Q: What does PBEsol on HSE06 geometries give for the Ga_{Si}–Hᵢ center in alpha-quartz silicon(IV) oxide (charge +1, spin 1/2, about C1 symmetry, nucleus: H with 1 O at 0.98 Å, part of the defect, 3.49 Å from the atom with the most spin) (remark: HSE06, which gave the structure, may spread the hole too far)?
A: The isotropic ¹H HFCC a_iso is 0.18 MHz, the ¹H anisotropic hyperfine constant b (A∥ = a + 2b) is 0.82 MHz and the net spin within the atom's Voronoi cell is 0.000 electrons.

Task: estimate the DD-PBE0 on HSE06 geometries result for a vacancy of In next to interstitial H in InGaZnO4 (P2/m) (Ga and Zn ordered in rows, charge -1, spin 1/2, on the In site with 6 O at a mean 2.19 Å, about Cs symmetry, nucleus: H with 1 O at 0.97 Å, part of the defect, 3.57 Å from the atom with the most spin).
Answer: isotropic ¹H HFCC a_iso 0.01 MHz, ¹H anisotropic hyperfine constant b (A∥ = a + 2b) 1.74 MHz and net spin within the atom's Voronoi cell 0.000 electrons

Q: What does DD-PBE0 on HSE06 geometries give for the Hᵢ–Oᵢ center in monoclinic hafnium dioxide (charge 0, spin 1/2, about C1 symmetry, nucleus: H with 1 O at 0.97 Å and 1 Hf at 2.52 Å, part of the defect, 2.28 Å from the atom with the most spin) (remark: this charge is never the stable one)?
A: The isotropic ¹H HFCC a_iso is -18.0 MHz, the ¹H anisotropic hyperfine constant b (A∥ = a + 2b) is 13.9 MHz and the net spin within the atom's Voronoi cell is 0.002 electrons.

Task: estimate the PBEsol on HSE06 geometries result for the F_{O}–Hᵢ center in alpha-aluminium oxide (charge +1, spin 1/2, about C1 symmetry, nucleus: H with 2 Al at 1.93 to 2.02 Å, 5 O at 1.99 to 2.06 Å and 1 F at 2.01 Å, part of the defect and with the most spin) (remark: this charge is never the stable one).
Answer: isotropic ¹H HFCC a_iso 1257 MHz, ¹H anisotropic hyperfine constant b (A∥ = a + 2b) 7.99 MHz and net spin within the atom's Voronoi cell 0.611 electrons

Task: estimate the hybrid DFT (HSE06) result for C on N's site next to interstitial H in beta-Si3N4 (P63/m) (charge -1, spin 1/2, on the N site with 3 Si at a mean 1.74 Å, about Cs symmetry, nucleus: H with 1 C at 1.11 Å, part of the defect, 4.66 Å from the atom with the most spin) (remark: this charge is never the stable one).
Answer: isotropic ¹H HFCC a_iso 14.9 MHz, ¹H anisotropic hyperfine constant b (A∥ = a + 2b) 0.85 MHz, net spin within the atom's Voronoi cell 0.009 electrons and atomic s spin population ρs (PAW sphere) 0.004 electrons

Task: estimate the PBEsol on HSE06 geometries result for the F_{O}–Hᵢ center in hafnium zirconate (Pc) (polar orthorhombic phase, Hf and Zr in alternate (001) planes, charge -1, spin 1/2, on the O site with 1 Hf and 2 Zr at a mean 2.11 Å, about C1 symmetry, nucleus: H with 2 Zr at 2.04 to 2.16 Å, 1 Hf at 2.05 Å, 1 F at 2.10 Å and 3 O at 2.24 to 2.32 Å, part of the defect, 2.16 Å from the atom with the most spin) (remark: this charge is never the stable one).
Answer: isotropic ¹H HFCC a_iso -16.2 MHz, ¹H anisotropic hyperfine constant b (A∥ = a + 2b) -4.45 MHz and net spin within the atom's Voronoi cell 0.061 electrons

Q: What does hybrid DFT (HSE06) give for the V_{Ga}–Hᵢ center in cubic gallium monoarsenide (charge 0, spin 1, about Cs symmetry, nucleus: H with 1 As at 1.51 Å, part of the defect, 2.95 Å from the atom with the most spin) (remark: the ground state is unsure)?
A: The isotropic ¹H HFCC a_iso is 1.12 MHz, the ¹H anisotropic hyperfine constant b (A∥ = a + 2b) is 0.70 MHz, the net spin within the atom's Voronoi cell is 0.040 electrons and the atomic s spin population ρs (PAW sphere) is 0.001 electrons.

Q: What does hybrid DFT (HSE06) give for the Mg_{Si}–Hᵢ center in 4H-carborundum (4H polytype, charge +1, spin 1, on the quasi-cubic site of Si, about Cs symmetry, nucleus: H with 1 C at 1.09 Å, part of the defect, 4.47 Å from the atom with the most spin)?
A: The isotropic ¹H HFCC a_iso is -2.67 MHz, the ¹H anisotropic hyperfine constant b (A∥ = a + 2b) is 0.72 MHz, the net spin within the atom's Voronoi cell is -0.001 electrons and the atomic s spin population ρs (PAW sphere) is -0.001 electrons.

Task: estimate the r²SCAN on HSE06 geometries result for a Hᵢ center in α-quartz germanium oxide (P3₁21) (charge 0, spin 1/2, about C1 symmetry, nucleus: H with 1 O at 0.98 Å, part of the defect, 2.82 Å from the atom with the most spin) (remark: this charge is never the stable one).
Answer: isotropic ¹H HFCC a_iso 21.7 MHz, ¹H anisotropic hyperfine constant b (A∥ = a + 2b) 4.92 MHz and net spin within the atom's Voronoi cell 0.017 electrons

Q: What does DD-PBE0 on HSE06 geometries give for a Hᵢ center in diamond cubic elemental silicon (Fd3̄m) (charge 0, spin 1/2, about D3d symmetry, nucleus: H with 2 Si at 1.62 Å, part of the defect, 1.62 Å from the atom with the most spin) (remark: this charge is never the stable one; probably depends on the cell's size)?
A: The isotropic ¹H HFCC a_iso is -30.8 MHz, the ¹H anisotropic hyperfine constant b (A∥ = a + 2b) is 9.20 MHz and the net spin within the atom's Voronoi cell is 0.059 electrons.

Q: What does r²SCAN on HSE06 geometries give for the Zn_{In}–Hᵢ center in bixbyite indium sesquioxide (charge +1, spin 1/2, on the In site with 6 O at a mean 2.19 Å, about C1 symmetry, nucleus: H with 1 O at 0.98 Å, part of the defect, 5.14 Å from the atom with the most spin)?
A: The isotropic ¹H HFCC a_iso is -0.10 MHz, the ¹H anisotropic hyperfine constant b (A∥ = a + 2b) is 0.49 MHz and the net spin within the atom's Voronoi cell is 0.000 electrons.

Q: What does hybrid DFT (HSE06) give for a Hᵢ center in cubic gallium monophosphide (charge 0, spin 1/2, about C3v symmetry, nucleus: H with 1 P at 1.50 Å, part of the defect, 4.13 Å from the atom with the most spin) (remark: this charge is never the stable one)?
A: The isotropic ¹H HFCC a_iso is 408 MHz, the ¹H anisotropic hyperfine constant b (A∥ = a + 2b) is 0.65 MHz, the net spin within the atom's Voronoi cell is 0.201 electrons, the atomic s spin population ρs (PAW sphere) is 0.104 electrons and the l = 1 component of the spin population in the atom's PAW sphere is -0.001 electrons.

Q: What does r²SCAN on HSE06 geometries give for the V_{Sn}–Hᵢ center in rutile tin(IV) oxide (P4₂/mnm) (charge -2, spin 1/2, about C1 symmetry, nucleus: H with 1 O at 0.98 Å, part of the defect, 3.44 Å from the atom with the most spin)?
A: The isotropic ¹H HFCC a_iso is 0.01 MHz, the ¹H anisotropic hyperfine constant b (A∥ = a + 2b) is 1.72 MHz and the net spin within the atom's Voronoi cell is 0.000 electrons.

Q: What does PBEsol on HSE06 geometries give for interstitial C next to interstitial H in C (Fd-3m) (charge 0, spin 1/2, about Cs symmetry, nucleus: H with 1 C at 1.01 Å, part of the defect, 1.8 Å from the atom with the most spin)?
A: The isotropic ¹H HFCC a_iso is 1.82 MHz, the ¹H anisotropic hyperfine constant b (A∥ = a + 2b) is 5.66 MHz and the net spin within the atom's Voronoi cell is 0.002 electrons.

Task: estimate the DD-PBE0 on HSE06 geometries result for the Fᵢ–Hᵢ center in monoclinic zirconium oxide (charge +1, spin 1/2, about C1 symmetry, nucleus: H with 1 O at 0.97 Å and 1 Zr at 2.42 Å, part of the defect, 4.41 Å from the atom with the most spin).
Answer: isotropic ¹H HFCC a_iso 0.10 MHz, ¹H anisotropic hyperfine constant b (A∥ = a + 2b) 0.82 MHz and net spin within the atom's Voronoi cell 0.000 electrons

Task: estimate the hybrid DFT (HSE06) result for the Hᵢ–Hᵢ center in wurtzite aluminium nitride (P6₃mc) (charge -1, spin 1/2, about C3v symmetry, nucleus: H with 3 Al at 2.00 to 2.01 Å, 3 N at 2.14 Å and 1 H at 2.22 Å, part of the defect and with the most spin) (remark: this charge is never the stable one).
Answer: isotropic ¹H HFCC a_iso 1091 MHz, ¹H anisotropic hyperfine constant b (A∥ = a + 2b) 1.49 MHz, net spin within the atom's Voronoi cell 0.513 electrons, atomic s spin population ρs (PAW sphere) 0.286 electrons and l = 1 component of the spin population in the atom's PAW sphere 0.001 electrons